First-principles data

Bi<sub>2</sub>ZnAgNi (space group P1) / r2SCAN+rVV10 / density: 9.46 g/cm³ / energy above competing phases: 52 meV/atom / cohesive energy: 3.02 eV/atom / states at Fermi level: 0.26 per eV per atom
TlRb<sub>7</sub>Ge<sub>7</sub>SiTe<sub>12</sub> (space group R3) / r2SCAN+rVV10 / density: 4.70 g/cm³ / energy above competing phases: 128 meV/atom / cohesive energy: 3.03 eV/atom
Sn<sub>4</sub>Tl<sub>2</sub>Cs<sub>3</sub> (space group Immm) / r2SCAN meta-GGA / density: 5.48 g/cm³ / energy above competing phases: 46 meV/atom / cohesive energy: 2.37 eV/atom
Au<sub>2</sub>Pd<sub>2</sub>Mn (space group C2/m) / r2SCAN meta-GGA / formation energy: -0.31 eV/atom
HfGaAuO<sub>3</sub> (space group P-1) / r2SCAN meta-GGA / magnetic moment: 0.00 μB/atom
VLuGe (space group I4/mmm) / r2SCAN meta-GGA / formation energy: -0.67 eV/atom
Cr<sub>3</sub>CdRbCs<sub>3</sub>Br<sub>12</sub> (space group R-3) / HSE06 hybrid DFT / calculated band gap: 1.02 eV
Os<sub>8</sub>NbTa (space group Pm) / r2SCAN meta-GGA / magnetic moment: 0.00 μB/atom
Ga<sub>3</sub>YO<sub>6</sub> (space group C2/c) / r2SCAN meta-GGA / calculated least direct gap: 3.69 eV
RuFeCo<sub>2</sub>S<sub>5</sub> (space group I-4m2) / r2SCAN+rVV10 / density: 5.07 g/cm³ / energy above competing phases: 106 meV/atom / cohesive energy: 4.60 eV/atom / states at Fermi level: 0.23 per eV per atom
TaInO (space group P4mm) / r2SCAN meta-GGA / magnetic moment: 0.00 μB/atom
SnTi<sub>2</sub> (space group P6<sub>3</sub>/mmc) / r2SCAN meta-GGA / formation energy: -0.37 eV/atom
Th<sub>3</sub>P<sub>2</sub>N<sub>2</sub> (space group R-3m) / r2SCAN, quasi-harmonic to first order / mean linear thermal expansion at 300 K by r2SCAN: 6.5 10⁻⁶/K / mean linear thermal expansion from 300 to 1000 K by r2SCAN: 7.1 10⁻⁶/K / mean Grüneisen parameter at 300 K by r2SCAN: 1.33 / thermal pressure coefficient at 300 K by r2SCAN: 2.23 MPa/K
NiAs-type VTe(10-12) slab (space group P6<sub>3</sub>/mmc) / r2SCAN+rVV10 / ionization potential: 4.24 eV
Al<sub>4</sub>Si<sub>13</sub>O<sub>32</sub> (space group P1) / r2SCAN meta-GGA / volume: 13.9 Å³/atom
MoNbTi<sub>2</sub> (space group Imm2) / isotropic Eliashberg theory in r2SCAN / superconducting temperature by isotropic Eliashberg theory in r2SCAN: 12.5 K [experiment: Ti0.50Nb0.25Mo0.25 (alloy, Im-3m): superconducting temperature 4.3 K (annealed 1100 C, quenched, cold drawn 99.9%; nominal composition)]